Computed values

When polar orthorhombic (Pca21) HfO2 with Ba on 3.12% of the cation sites and compensating vacancies on 1.56% of the O sites ((111) film at +1% biaxial strain, one quasi-random Hf31BaO63 cell, uniform polarization reversal with oxygen crossing the cation planes, through Pbcm) is calculated with r2SCAN (remark: the same calculation in r2SCAN+rVV10 missed its lab check; real films switch at far lower fields), the theoretical intrinsic coercivity from the steepest slope of the polarization-reversal path, forward is 20.1 MV/cm and the intrinsic coercive field from the maximum slope of the switching path, backward is 18.3 MV/cm. When the aqueous cleavage of the Ge-F bond of [GeF5-F]²⁻ by OH⁻ (3 further explicit waters, etchant at 1 mol/L, dissociative path) is calculated with ωB97M-V/SMD//B3LYP-D4 (remark: this method missed its lab check; continuum solvation is poor at so high a charge), the G_rel of the reactant complex (RC) at 25 °C, with the infinitely separated reactants set to zero is 30.0 kJ/mol, the Gibbs free energy of the intermediate (bond cleaved, nothing in its place) relative to the separated reactants at 25 °C is 134.0 kJ/mol and the ΔG(separated reactants → product complex) at 25 °C is -3.9 kJ/mol. We ran r2SCAN with HSE06 band edges on Be on Pb's site in PbZrO3 in Pbam (on the 4g site with 4 O neighbours at a mean 2.50 Å, with the pure elements as reservoirs) (remark: a lower state may be missing; not checked against measurements) and found that its defect formation enthalpy with the Fermi energy at midgap is -1.97 eV and its favored charge state for the Fermi level at the gap center is 0.00 e. We ran optB88-vdW//rev-vdW-DF2 on the reaction Mo((CH3)3CNH)N* → MoN* + (CH3)3CNH* on Mo/N-terminated β-Mo2N(001) (remark: this method puts whole depositions too far uphill) and found that its ΔrE for separately adsorbed species is 0.60 eV. When a substrate-free Hf0.5Zr0.5O2 film 5 cation layers thick, cut parallel to the (101) plane of the tetragonal P42/nmc crystal (indexed on a 3.6 × 3.6 × 5.2 Å cell, Hf and Zr in alternate planes, with 3 H2O taken up on each face per 45 Å² cell) is calculated with r2SCAN+rVV10 (remark: not checked against measurements; it may have no barrier to the lower form; sensitive to the arrangement of H; only metastable), the average M–O_3c bond length at the lower-vacuum-level surface is 2.12 angstrom, the Bader charge averaged over O sites bound to 3 cations on the face of lower vacuum level is -1.31 e, the average M–O_4c bond length at the lower-vacuum-level surface is 2.25 angstrom, the Bader charge averaged over O sites bound to 4 cations on the face of lower vacuum level is -1.34 e, the average bond length of OH bonded to 1 cation on the surface with the lower vacuum level is 2.06 angstrom and the average Bader charge q(OH) at sites with 1 nearest-neighbour cation on the face of lower vacuum level is -0.67 e. When the formation of [GeF2(OH)2(H2O)2] from [GeF(OH)3(H2O)] and HF in aqueous solution is calculated with PBE0-D3(BJ)/SMD//B3LYP-D4 with 12 explicit outer waters (remark: not checked against measurements, and ωB97M-V/SMD's mean absolute error on binding constants is 1.8 log units), the decimal logarithm of the equilibrium constant K at 25 °C is -0.2. When As on Mg's site in MgO in Fm-3m (charge +1, no free-carrier scattering, 1e20 defects/cm³) is calculated with HSE06 (partly with r2SCAN force constants) + T-matrix and Boltzmann transport (remark: the same calculation in r2SCAN missed its lab check on dopants that give free carriers), the lattice thermal conductivity κL at 300 K in the mass-only approximation for defect scattering is 46.2 W/mK. We ran r2SCAN+rVV10 on one In atom on free-standing monolayer 1H-MoSe2 with two Se vacancies, one in each face and as close as they can be (where it lands) and found that its Bader charge of In is 0.48 e, its Hirshfeld magnetic moment of In is 0.01 μB, its total magnetization is 1 μB and its closest In–Mo distance is 3.32 angstrom. We ran DD-PBE0 on HSE06 geometries on a vacancy of In in InGaZnO4 in P2/m (Ga and Zn ordered in rows, charge -1, spin 1, on the In site with 6 O at a mean 2.19 Å, about C2h symmetry, nucleus: Ga with 5 O at 1.87 to 2.17 Å, 3.7 Å from the atom with the most spin, mean of 4 alike) (remark: this charge is never the stable one; the isotropic part lacks core polarization) and found that its isotropic hyperfine parameter a(⁶⁹Ga) is -1.45 MHz and its axial hyperfine coupling constant b of ⁶⁹Ga (with A∥ = a + 2b) is 0.20 MHz. When Al(CH3CH(CH3)O)(N(CH3)2) adsorbed on Al-terminated Al3Ti(110) is calculated with rev-vdW-DF2, the nearest surface Ti distance from adsorbate Al is 2.56 angstrom, the shortest adsorbate-surface Al-Al bond length is 2.75 angstrom, the nearest surface Al distance from adsorbate O is 2.00 angstrom, the nearest surface Al distance from adsorbate N is 2.16 angstrom, the d(C–C) in the adsorbate is 1.52 angstrom and the internal Al-O bond length of the adsorbate is 1.84 angstrom. We ran ωB97M-V/SMD//B3LYP-D4 on the aqueous cleavage of the Si-N bond of Si(NH2)2F-NHSiH3 (a cluster model of silicon nitride) by HF2⁻ (2 further explicit waters, etchant at 1 mol/L, associative path) (remark: this method missed its lab check) and found that its Eel(reactant complex) − Eel(separated reactants) is -33.9 kJ/mol, its electronic energy of the first transition state (Si-F bond formation) relative to the separated reactants is -8.5 kJ/mol, its electronic energy of intermediate 1 (adduct) referenced to the infinitely separated reactants is -52.8 kJ/mol, its ΔE(TS2, 2 H transfers) relative to separated reactants is -45.3 kJ/mol, its ΔEel(separated reactants → adduct IM2) is -106.2 kJ/mol and its electronic energy at the third saddle point (forming Si···F bond) with the separated reactants taken as zero is -43.9 kJ/mol. We ran DD-r2SCAN on a La vacancy in rhombohedral perovskite LaAlO3 (in its lowest form at each charge) (remark: rough, as the host's stress is far from linear; not checked against measurements) and found that its ΔV_rel (q = -1, EF = EV) is 0.6 Å3 and its Ω_rel for q = -1 with EF at the conduction-band minimum is 1.9 Å3. When an extra Ru atom in fluorosilicate glass (SiOF) with 7% F (charge 0, mean over cells' lowest sites) is calculated with r2SCAN (remark: not checked against measurements; the glass is a bond-switching model), the formation energy in the Ru-rich limit (bulk Ru reference) is 5.13 eV and the solution energy (atomic Ru reference) is -1.14 eV. We ran r2SCAN on nitrogen incorporated in place of oxygen in an amorphous In-Zn-O network (In-to-Zn ratio of 2 to 1) (at an O site originally bonded to In at 2.13 Å, In at 2.17 Å, In at 2.18 Å, In at 2.24 Å) (remark: a learned potential made the glass; not checked against measurements, and a related check on crystals missed; one site in one model; in a larger cell the conduction band may take its electrons) and found that its reaction energy for filling the oxygen vacancy with ½N2 (charge state +2 → -1, Fermi level at the CBM, negative if favorable) is 3.14 eV. We ran PBE0-D3(BJ)//ωB97X-D3(BJ) on the gas-phase dissociation CF2=CFCH=CH2 → CH2CHCCF2 + F (parent molecule: 1,1,2-trifluoro-1,3-butadiene) (remark: not checked against measurements) and found that its energy required to break the bond at T = 0 K is 4.71 eV. We ran HSE06 on O interstitial near the amorphous HfO2/amorphous SiO2 interface (1.8 Å into the amorphous HfO2 from interface 2, bonded to 4 Hf at charge +2, bonded to 2 Hf + 1 Si at charge -2) (remark: one site in one model; the defect moves or rebonds away from this site; this method missed its lab check) and found that its 17O isotropic hyperfine interaction at the main spin-bearing atom, charge state +1 is -63.4 MHz.